Computed values

alpha-Al2O3 (R-3c), C on Al's site next to a vacancy of O, charge 0, spin 1/2, about C1 symmetry, nucleus: Al with 6 O at 1.82 to 2.01 Å, 2.9 Å from the atom with the most spin by DD-PBE0 on HSE06 geometries (remark: this charge is never the stable one; the isotropic part lacks core polarization) → ²⁷Al isotropic hyperfine coupling constant 14.4 MHz, axial part b of the aluminum-27 hyperfine interaction (A∥ = A_iso + 2b) 1.62 MHz
aluminum nitride, Hᵢ-Hᵢ pair, charge -1, spin 1/2, about C3v symmetry, nucleus: Al with 4 N at 1.87 to 1.90 Å, 3.67 Å from the atom with the most spin, mean of 3 alike by PBEsol on HSE06 geometries (remark: this charge is never the stable one; the isotropic part lacks core polarization) → ²⁷Al isotropic hyperfine coupling constant 4.91 MHz, axial part b of the aluminum-27 hyperfine interaction (A∥ = A_iso + 2b) 0.43 MHz